First-principles data

formula & space group & system & functional & remark & result & measured \\
\hline
CoCuIn2 & P-6m2 & - & revPBE & - & DOS within ~0.2 eV of EF 0.660 states/eV per atom; spin polarization around the Fermi energy -24.45 %; maximum atom-resolved spin moment 0.913 μB & - \\
Ru4Pd3 & R3 & at 10 GPa & GGA-PBE & - & DOS within ~0.2 eV of EF 1.235 states/eV per atom & - \\
Dy2IrNi & Fm-3m & +1.5% [001] uniaxial strain & r²SCAN & doubtful & DOS within ~0.2 eV of EF 3.466 states/eV per atom; Fermi velocity averaged over the Fermi surface 0.999 10⁵ m/s & - \\
Li4CuAsF3 & P6/mmm & at 3 GPa & revPBE & - & DOS within ~0.2 eV of EF 0.441 states/eV per atom & - \\
1T-PdTe2 & - & at 1.5 GPa & GGA-PBEsol & - & DOS within ~0.2 eV of EF 0.492 states/eV per atom & - \\
InFeNP & Pmm2 & -3% isotropic strain within the (001) plane & rev-vdW-DF2 & doubtful & DOS within ~0.2 eV of EF 0.532 states/eV per atom & - \\
CoNiGeSi & Pmc2_1 & - & SCAN & - & DOS within ~0.2 eV of EF 0.322 states/eV per atom & - \\
B2 RuAl & Pm-3m & +2% isotropic strain within the (111) plane & r²SCAN & - & DOS within ~0.2 eV of EF 0.787 states/eV per atom; Fermi velocity averaged over the Fermi surface 5.593 10⁵ m/s; total energy per atom referenced to zero strain 14.31 meV atom⁻¹; average of the two in-plane principal stresses (tension taken as positive) 8.386 GPa & - \\
TaSiGe2 & P-4m2 & - & GGA-PBEsol & - & DOS within ~0.2 eV of EF 0.756 states/eV per atom; Fermi velocity averaged over the Fermi surface 3.444 10⁵ m/s & - \\
CuCl2 & P4/mmm & - & PBE+D4 & - & DOS within ~0.2 eV of EF 0.552 states/eV per atom; Fermi velocity averaged over the Fermi surface 4.297 10⁵ m/s; relative energy vs. the R-3m polymorph 186.1 meV atom⁻¹ & - \\
cubic SrRuO3 & Pm-3m & - & GGA-PBE & - & DOS within ~0.2 eV of EF 0.461 states/eV per atom; spin polarization around the Fermi energy -1.88 %; maximum atom-resolved spin moment 1.274 μB & SrRuO3 (perovskite, Pnma): ordered moment = 1.4 μB (for Ru, neutron diffraction) \\
LuInAl2As4 & P4/mmm & on the lattice of ScInAl2As4 & GGA-PBEsol & - & DOS within ~0.2 eV of EF 0.297 states/eV per atom & - \\
K2MoCl3Br3 & R3m & -2.25% [0001] uniaxial strain & LDA & - & DOS within ~0.2 eV of EF 0.596 states/eV per atom; spin polarization around the Fermi energy 99.99 %; maximum atom-resolved spin moment 1.628 μB & - \\
RhPd & P4/mmm & -2.4% [110] uniaxial strain & GGA-PBEsol & - & DOS within ~0.2 eV of EF 1.811 states/eV per atom; Fermi velocity averaged over the Fermi surface 3.490 10⁵ m/s; total energy per atom referenced to zero strain 5.567 meV atom⁻¹; axial stress under uniaxial loading (tensile positive) -4.793 GPa & - \\
CoPdGe2 & P2_1 & - & GGA-PBEsol & - & DOS within ~0.2 eV of EF 0.511 states/eV per atom & - \\
WMo & Ama2 & +0.8% isotropic strain within the (010) plane & GGA-PBEsol & - & DOS within ~0.2 eV of EF 0.421 states/eV per atom; total energy per atom referenced to zero strain 2.851 meV atom⁻¹; average of the two in-plane principal stresses (tension taken as positive) 3.764 GPa & - \\